Calculated properties

diamond cubic Si (Fd-3m), Au on Si's site next to Ge on Si's site, charge 0, spin 3/2, about C3v symmetry, nucleus: Si with 3 Si at 2.34 Å and 1 Au at 2.42 Å, 2.42 Å from the atom with the most spin, mean of 3 alike | r2SCAN on HSE06 geometries (remark: the ground state is unsure; the isotropic part lacks core polarization) | ²⁹Si isotropic hyperfine coupling constant: -35.4 MHz | ²⁹Si anisotropic hyperfine parameter b (with A∥ = a + 2b): -10.7 MHz
tetragonal hafnium silicate (HfSiO4) (I41/amd), F incorporated on the O sublattice paired with La incorporated on the Hf sublattice (F_{O}–La_{Hf}), charge -1, spin 1/2, about Cs symmetry, nucleus: Si with 4 O at 1.64 to 1.68 Å, 2.87 Å from the atom with the most spin | r2SCAN on HSE06 geometries (remark: this charge is never the stable one; the isotropic part lacks core polarization) | ²⁹Si isotropic hyperfine coupling constant: -35.1 MHz | ²⁹Si anisotropic hyperfine parameter b (with A∥ = a + 2b): -8.88 MHz
β-Si3N4 (P63/m), Hf on Si's site next to Si on N's site, charge 0, spin 1/2, on the N site with 3 Si at a mean 1.74 Å, about C1 symmetry, nucleus: Si with 3 N at 1.71 to 1.88 Å and 1 Si at 2.34 Å, 2.34 Å from the atom with the most spin | DFT-HSE06 (remark: the isotropic part lacks core polarization) | ²⁹Si isotropic hyperfine coupling constant: 1.49 MHz | ²⁹Si anisotropic hyperfine parameter b (with A∥ = a + 2b): -8.69 MHz
sinoite (disilicon dinitride oxide), B incorporated on the Si sublattice paired with an O antisite on the N site (B_{Si}–O_{N}), charge -1, spin 1/2, about C1 symmetry, nucleus: Si with 1 O at 1.64 Å, 3 N at 1.71 to 1.78 Å and 1 B at 2.27 Å, 2.27 Å from the atom with the most spin | PBEsol on HSE06 geometries (remark: this charge is never the stable one; the isotropic part lacks core polarization) | ²⁹Si isotropic hyperfine coupling constant: -17.2 MHz | ²⁹Si anisotropic hyperfine parameter b (with A∥ = a + 2b): -11.8 MHz
quartz (silica) (P3221), Mg incorporated on the Si sublattice paired with S incorporated on the O sublattice (Mg_{Si}–S_{O}), charge -1, spin 1/2, about C1 symmetry, nucleus: Si with 3 O at 1.61 Å and 1 S at 2.08 Å, 2.08 Å from the atom with the most spin | PBEsol on HSE06 geometries (remark: the isotropic part lacks core polarization) | ²⁹Si isotropic hyperfine coupling constant: 21.9 MHz | ²⁹Si anisotropic hyperfine parameter b (with A∥ = a + 2b): -1.39 MHz
4H-SiC (P63mc), P on C's site next to P on Si's site, 4H polytype, charge +1, spin 1/2, on the hexagonal site of C and the quasi-cubic site of Si, about Cs symmetry, nucleus: Si with 4 C at 1.88 to 1.90 Å, 2.78 Å from the atom with the most spin | DD-PBE0 on HSE06 geometries (remark: this charge is never the stable one; rough, as it's sensitive to the k-mesh; the isotropic part lacks core polarization) | ²⁹Si isotropic hyperfine coupling constant: -0.89 MHz | ²⁹Si anisotropic hyperfine parameter b (with A∥ = a + 2b): -1.38 MHz